First-principles data

| Formula | Symmetry | System | Functional | Defect formation enthalpy ΔHf [eV] |
|---|---|---|---|---|
| GaAlNP | Cm | neutral P vacancy (site 3 of 3), 36-atom cell, from the pure elements | GGA-PBEsol | 2.5 |
| SrAg2Al5 | Immm | neutral Sr vacancy, 32-atom cell, from the pure elements | r²SCAN+SOC | 3.1 |